DFT results

According to r2SCAN on HSE06 geometries, Ca incorporated on the Ga sublattice next to As incorporated on the N sublattice (CaGa–AsN) in GaN (charge +2, spin 1/2, about C1 symmetry, nucleus: Ca with 6 N at 2.17 to 2.65 Å and 2 Ga at 2.55 to 2.66 Å, part of the defect, 2.76 Å from the atom with the most spin) (remark: the isotropic part lacks core polarization) has an isotropic ⁴³Ca hyperfine coupling a of -8.09 MHz and an axial ⁴³Ca hyperfine coupling b (A∥ = a + 2b) of 0.31 MHz.

At the DD-PBE0 on HSE06 geometries level, Fe incorporated on the Ga sublattice next to Ca incorporated on the Ga sublattice (FeGa–CaGa) in β-Ga₂O₃ (charge +1, spin 3/2, on the Ga site with 6 O at a mean 2.00 Å and the Ga site with 6 O at a mean 2.00 Å, about C1 symmetry, nucleus: Ca with 6 O at 2.14 to 2.35 Å, part of the defect, 3.13 Å from the atom with the most spin) (remark: the ground state is unsure; the isotropic part lacks core polarization) shows an isotropic ⁴³Ca hyperfine coupling a of -2.13 MHz and an axial ⁴³Ca hyperfine coupling b (A∥ = a + 2b) of -0.48 MHz.

According to DD-PBE0 on HSE06 geometries, O incorporated on the N sublattice next to Ca incorporated on the Al sublattice (ON–CaAl) in AlN (charge +1, spin 1/2, about C1 symmetry, nucleus: Ca with 4 N at 2.16 to 2.86 Å and 1 O at 2.20 Å, part of the defect, 2.22 Å from the atom with the most spin) (remark: the isotropic part lacks core polarization) has an isotropic ⁴³Ca hyperfine coupling a of -24.1 MHz and an axial ⁴³Ca hyperfine coupling b (A∥ = a + 2b) of -7.28 MHz.

At the HSE level, Al on Y's site next to Ca on Y's site in cubic Y2O3 (space group Ia-3) (charge 0, spin 1/2, on the Y site with 6 O at a mean 2.28 Å and the Y site with 6 O at a mean 2.28 Å, about C1 symmetry, nucleus: Ca with 6 O at 2.33 to 2.55 Å, part of the defect, 2.37 Å from the atom with the most spin) (remark: a lower, rearranged state exists; the isotropic part lacks core polarization) shows an isotropic ⁴³Ca hyperfine coupling a of 2.59 MHz and an axial ⁴³Ca hyperfine coupling b (A∥ = a + 2b) of -0.16 MHz.

According to DD-PBE0 on HSE06 geometries, Ca incorporated on the Hf sublattice next to C incorporated on the O sublattice (CaHf–CO) in monoclinic HfO₂ (charge -1, spin 1/2, on the O site with 3 Hf at a mean 2.08 Å, about C1 symmetry, nucleus: Ca with 6 O at 2.20 to 2.41 Å, part of the defect, 2.93 Å from the atom with the most spin) (remark: the isotropic part lacks core polarization) has an isotropic ⁴³Ca hyperfine coupling a of 0.73 MHz and an axial ⁴³Ca hyperfine coupling b (A∥ = a + 2b) of -0.07 MHz.